unimolecular gas-phase decomposition of GeCl(OH) to GeCl + OH; ωB97M-V//ωB97X-D3(BJ) (remark: not checked against measurements); bond dissociation energy at 0 K: 4.44 eV
HfO2/SiO2 on Si(001), Si atom (bonded to 4 Si at 2.34 to 2.35 Å; 2.7 Å from the defect's centre; 7.2 Å into the Si from the Si/SiO2 interface at the channel's lower face) at interstitial H (charge -1; 7.4 Å into the Si from the Si/SiO2 interface at the channel's lower face) in a stack; PBEsol ΔSCF on HSE06 geometries (remark: atoms' shifts narrowly missed their lab check; one small model of the interface; the frozen core made Si's shifts 12% too large in test molecules); core-level Si 2p binding-energy shift (relative to the mean line inside the Si without the defect): -0.35 eV; initial-state part of the Si 2p shift (relative to the mean line inside the Si without the defect): -0.31 eV; final-state (screening) part of the Si 2p shift (relative to the mean line inside the Si without the defect): -0.04 eV
neutral Ru atom interacting with a neutral Hg atom in vacuum, lowest-energy electronic solution found, head-on encounter, energy as E$_{CM}$; scalar-relativistic ωB97M-V (remark: not checked against measurements); distance of closest approach (at 1 eV): 2.216 Å; distance of closest approach (at 3 eV): 2.036 Å; distance of closest approach (at 10 eV): 1.792 Å; distance of closest approach (at 30 eV): 1.530 Å; distance of closest approach (at 100 eV): 1.235 Å; distance of closest approach (at 300 eV): 0.983 Å
InGaZnO$_4$ (amorphous, low density, 4.75 g/cm³), O atom (bonded to 2 In and 1 Zn; 3.11 Å from the defect) at an O vacancy (charge 0; the missing O was bonded to 2 In and 1 Ga; nearest metals In at 1.7 Å, Ga at 1.7 Å, In at 1.8 Å, Zn at 3.4 Å and In at 3.8 Å); LAK on r2SCAN geometries (remark: such values missed their lab check; a learned potential made the glass; the sign means little, as η is near 1); quadrupole coupling C_Q of ¹⁷O: 3.90 MHz
MoHCl$_3$/Mo(110) adsorption system; RPBE//rev-vdW-DF2 (remark: the same calculation in rev-vdW-DF2 missed its lab check; some starts fell apart, so it may be short-lived); formation energy (against Mo(s), HCl(g) and H2(g)): -3.59 eV
polar orthorhombic (Pca21) ZrO2 with Al on 6.25% of the cation sites and compensating vacancies on 1.56% of the O sites, (001) film at 0% biaxial strain, one quasi-random Zr30Al2O63 cell, single domain, axis 1 the long one and 3 along the polarization as counted from fluorite; r2SCAN+rVV10 (remark: not checked against measurements); elastic constant C44: 68 GPa; elastic constant C55: 52 GPa; elastic constant C66: 92 GPa
MoOCl2 adsorbed on Si-terminated Mo3Si(110); rev-vdW-DF2 (remark: some starts fell apart, so it may be short-lived); zero-point energy change on adsorption: 0.03 eV; net Bader charge on the adsorbate: -1.46 e; work function change on adsorption (one adsorbate per 1.35 nm²): 0.72 eV; highest harmonic wavenumber of the adsorbate: 541 cm-1
(110) facet of CoAl, Al/Co-terminated, with adsorbed CHC, supercell area of 0.91 nm²; rev-vdW-DF2 (remark: not checked against measurements; at best metastable in rev-vdW-DF2); mean formation energy per adsorbate (9.9 per nm², against CH4(g) and H2(g)): 3.49 eV